Calculated properties

We ran HSE on rhombohedral YTlSTe (R3m) and found that its bulk modulus is 28 GPa.